grain-boundary O in fcc Cu (Σ7 twist, (111) plane), most stable interstitial segregation site, A = 1.16 nm² per solute atom
functional: r2SCAN
remark: this method missed its lab check
segregation energy from an interstitial site in bulk Cu (negative if bound): -0.79 eV

C at the Cu/TaN coincidence phase boundary, (111) plane of Cu against the N-terminated (0001) plane of WC-type TaN, substituting at the Cu site of greatest compression, areal density one solute per 0.66 nm², 4:3 cell matching, rotation angle 30°, TaN in-plane strains of -0.6% and -0.6%
functional: r2SCAN
remark: not checked against measurements; an idealized interface, with no sites tried inside the TaN
segregation energy from an interstitial site in bulk Cu (negative if bound): -0.33 eV

C at the coincidence-site interface formed by joining Cu(111) to Ti(0001), one impurity atom per 0.66 nm² at the lowest-energy interstitial site, commensurate at 4:3 surface unit cells, relative rotation 30°, Ti slab under -0.6% and -0.6% strain
functional: r2SCAN
remark: not checked against measurements; an idealized interface, with no sites tried inside the Ti; a lower, rearranged form isn't counted
segregation energy from an interstitial site in bulk Cu (negative if bound): -2.27 eV

O at the coincidence interface of Cu(111) with O-terminated α-quartz SiO2(0001), one solute atom per 0.66 nm², with SiO2 strained 2.8% and 2.8% to fit a 4:1 surface-cell match at 0° rotation
functional: RPBE
remark: not checked against measurements; an idealized interface, with no sites tried inside the SiO2
segregation energy from an interstitial site in bulk Cu (negative if bound) (most stable site): -1.03 eV

C at the coincidence interface of Cu(111) with two sheets of graphene, 0.66 nm² per solute atom, 12:13 coincidence of surface unit cells, 16.1° in-plane rotation, strain in graphene of -1.5% and -1.5%
functional: RPBE+D4
remark: not checked against measurements; an idealized interface, with no sites tried inside the graphene
segregation energy from an interstitial site in bulk Cu (negative if bound) (most stable site): -0.31 eV

H at the Cu(111)/Ta2N(0001) coincidence interface (trigonal Ta2N, Ta-terminated), most stable interstitial configuration, interfacial area of 0.72 nm² per solute, 13:9 surface-cell matching, rotated 13.9°, strains of -1.2% and -1.2% applied to Ta2N
functional: r2SCAN
remark: not checked against measurements; an idealized interface, with no sites tried inside the Ta2N
segregation energy from an interstitial site in bulk Cu (negative if bound): -0.50 eV

N at the coherent interface of Cu(111) with two sheets of h-BN, one solute atom per 0.66 nm², matched at 1:1 surface cells, rotated by 0°, BN strained by 0.7% and 0.7%
functional: rev-vdW-DF2
remark: not checked against measurements; an idealized interface, with no sites tried inside the BN
segregation energy from an interstitial site in bulk Cu (negative if bound) (most stable site): -0.76 eV